compound  symmetry  case  functional  remark  result
A-lanthanum sesquioxide  -  Ti-for-La substitution, most stable geometry for each charge state  DD-r2SCAN  the supercell may bias an open shell's anisotropy; not checked against measurements  change in formation energy per unit tensile biaxial strain in the (001) plane for charge state +2 with the Fermi level at the valence band maximum 163 meV/%; strain derivative of the defect formation energy for uniaxial stress along [100] (tensile strain positive), charge state +2, EF at the VBM, minimum over defect orientations 4 meV/%; max ∂E_form/∂ε for [100] uniaxial stress, tension positive, maximum taken over orientations, charge state q = +2, εF = VBM 45 meV/%
sapphire (aluminum(III) oxide)  -  Ca-for-Al substitution, most stable geometry for each charge state  HSE06  the supercell may bias an open shell's anisotropy; not checked against measurements  change in formation energy per unit tensile biaxial strain in the (001) plane for charge state +1 with the Fermi level at the valence band maximum -253 meV/%; strain derivative of the defect formation energy for uniaxial stress along [100] (tensile strain positive), charge state +1, EF at the VBM, minimum over defect orientations -109 meV/%; max ∂E_form/∂ε for [100] uniaxial stress, tension positive, maximum taken over orientations, charge state q = +1, εF = VBM -54 meV/%
monoclinic HfO2  P21/c  Cu on Hf's site, in its lowest form at each charge  r²SCAN  the supercell may bias an open shell's anisotropy; not checked against measurements  change in formation energy per unit tensile biaxial strain in the (001) plane for charge state -2 with the Fermi level at the valence band maximum -102 meV/%; strain derivative of the defect formation energy under uniaxial tension along [100], charge state -2, Fermi level at the VBM -70 meV/%
InGaZnO4 (indium gallium zinc oxide)  #10  Si-for-Ga substitution paired with Zn on the Ga site, ordered cation arrangement, most stable geometry at each charge q  HSE06  the supercell may bias an open shell's anisotropy; not checked against measurements  change in formation energy per unit tensile biaxial strain in the (001) plane for charge state +1 with the Fermi level at the valence band maximum 116 meV/%; strain derivative of the defect formation energy under uniaxial tension along [100], charge state +1, Fermi level at the VBM 43 meV/%
rutile SnO2  P42/mnm  Mn on Sn's site, in its lowest form at each charge  HSE06  the supercell may bias an open shell's anisotropy; not checked against measurements  change in formation energy per unit tensile biaxial strain in the (001) plane for charge state +1 with the Fermi level at the valence band maximum 105 meV/%; strain derivative of the defect formation energy under uniaxial tension along [100], charge state +1, Fermi level at the VBM 22 meV/%
beta-Si3N4  P63/m  Hg on Si's site, in its lowest form at each charge  DD-r2SCAN  the supercell may bias an open shell's anisotropy; not checked against measurements  change in formation energy per unit tensile biaxial strain in the (001) plane for charge state -1 with the Fermi level at the valence band maximum -354 meV/%; strain derivative of the defect formation energy for uniaxial stress along [100] (tensile strain positive), charge state -1, EF at the VBM, minimum over defect orientations -185 meV/%; max ∂E_form/∂ε for [100] uniaxial stress, tension positive, maximum taken over orientations, charge state q = -1, εF = VBM -19 meV/%
sinoite (disilicon dinitride oxide)  -  N on the O site, most stable geometry for each charge state  r²SCAN  the supercell may bias an open shell's anisotropy; not checked against measurements  biaxial strain coefficient of the formation energy, (001) plane, tensile strain positive, charge state q = 0 -65 meV/%; dE_f/dε (uniaxial stress ∥ [100], tensile ε > 0, q = 0) -30 meV/%
alpha-quartz silicon(IV) oxide  #154  Ag-for-Si substitution, most stable geometry for each charge state  HSE06  the supercell may bias an open shell's anisotropy; not checked against measurements  biaxial strain coefficient of the formation energy, (001) plane, tensile strain positive, charge state q = 0 -82 meV/%; strain derivative of the defect formation energy for uniaxial stress along [100] (tensile strain positive), charge state 0, minimum over defect orientations -70 meV/%; strain derivative of the defect formation energy for uniaxial stress along [100] (tensile strain positive), charge state 0, maximum over defect orientations -9 meV/%
MgO  Fm-3m  interstitial O, in its lowest form at each charge  HSE06  the supercell may bias an open shell's anisotropy; not checked against measurements  minimum dE_f/dε over defect orientations for biaxial tensile strain in the (001) plane, q = +1, EF at the VBM -220 meV/%; upper bound over defect orientations of the formation energy change per unit tensile biaxial strain in the (001) plane, charge +1, Fermi level at VBM -177 meV/%; strain derivative of the defect formation energy for uniaxial stress along [110] (tensile strain positive), charge state +1, EF at the VBM, minimum over defect orientations -117 meV/%; max ∂E_form/∂ε for [110] uniaxial stress, tension positive, maximum taken over orientations, charge state q = +1, εF = VBM -63 meV/%
cubic yttrium sesquioxide  -  F-for-O substitution paired with interstitial H, most stable geometry for each charge state  DD-r2SCAN  the supercell may bias an open shell's anisotropy; not checked against measurements  minimum dE_f/dε over defect orientations for biaxial tensile strain in the (001) plane, q = -1, EF at the VBM -74 meV/%; upper bound over defect orientations of the formation energy change per unit tensile biaxial strain in the (001) plane, charge -1, Fermi level at VBM -45 meV/%; strain derivative of the defect formation energy for uniaxial stress along [110] (tensile strain positive), charge state -1, EF at the VBM, minimum over defect orientations -40 meV/%; max ∂E_form/∂ε for [110] uniaxial stress, tension positive, maximum taken over orientations, charge state q = -1, εF = VBM 4 meV/%
monoclinic zirconium(IV) oxide  #14  Rh-for-Zr substitution, most stable geometry for each charge state  r²SCAN  the supercell may bias an open shell's anisotropy; not checked against measurements  biaxial strain coefficient of the formation energy, (001) plane, tensile strain positive, charge state q = 0 119 meV/%; dE_f/dε (uniaxial stress ∥ [100], tensile ε > 0, q = 0) -1 meV/%
Cu2O (red copper oxide)  #224  interstitial H, most stable geometry for each charge state  HSE06  the supercell may bias an open shell's anisotropy; not checked against measurements  minimum dE_f/dε over defect orientations for biaxial tensile strain in the (001) plane, charge state 0 -22 meV/%; biaxial strain coefficient of the defect formation energy ((001) plane, tensile positive), highest value over all orientations, charge state 0 28 meV/%; strain derivative of the defect formation energy for uniaxial stress along [110] (tensile strain positive), charge state 0, minimum over defect orientations -7 meV/%; strain derivative of the defect formation energy for uniaxial stress along [110] (tensile strain positive), charge state 0, maximum over defect orientations 9 meV/%
β-gallium sesquioxide  -  Mo-for-Ga substitution, most stable geometry for each charge state  HSE06  the supercell may bias an open shell's anisotropy; not checked against measurements  change in formation energy per unit tensile biaxial strain in the (001) plane for charge state +1 with the Fermi level at the valence band maximum -75 meV/%; strain derivative of the defect formation energy under uniaxial tension along [100], charge state +1, Fermi level at the VBM -4 meV/%
rutile germanium(IV) oxide  #136  Zn-for-Ge substitution, most stable geometry for each charge state  DD-r2SCAN  the supercell may bias an open shell's anisotropy; not checked against measurements  biaxial strain coefficient of the formation energy, (001) plane, tensile strain positive, charge state q = 0 -184 meV/%; dE_f/dε (uniaxial stress ∥ [100], tensile ε > 0, q = 0) -48 meV/%
hafnon (hafnium(IV) silicate)  -  La-for-Hf substitution, most stable geometry for each charge state  HSE06  the supercell may bias an open shell's anisotropy; not checked against measurements  biaxial strain coefficient of the formation energy, (001) plane, tensile strain positive, charge state q = 0 -317 meV/%; strain derivative of the defect formation energy for uniaxial stress along [100] (tensile strain positive), charge state 0, minimum over defect orientations -165 meV/%; strain derivative of the defect formation energy for uniaxial stress along [100] (tensile strain positive), charge state 0, maximum over defect orientations -137 meV/%
bixbyite diindium trioxide  -  Al-for-In substitution paired with a C-for-O substitution, most stable geometry for each charge state  HSE06  not checked against measurements  minimum dE_f/dε over defect orientations for biaxial tensile strain in the (001) plane, q = +4, EF at the VBM -235 meV/%; upper bound over defect orientations of the formation energy change per unit tensile biaxial strain in the (001) plane, charge +4, Fermi level at VBM -44 meV/%; strain derivative of the defect formation energy for uniaxial stress along [110] (tensile strain positive), charge state +4, EF at the VBM, minimum over defect orientations -112 meV/%; max ∂E_form/∂ε for [110] uniaxial stress, tension positive, maximum taken over orientations, charge state q = +4, εF = VBM 29 meV/%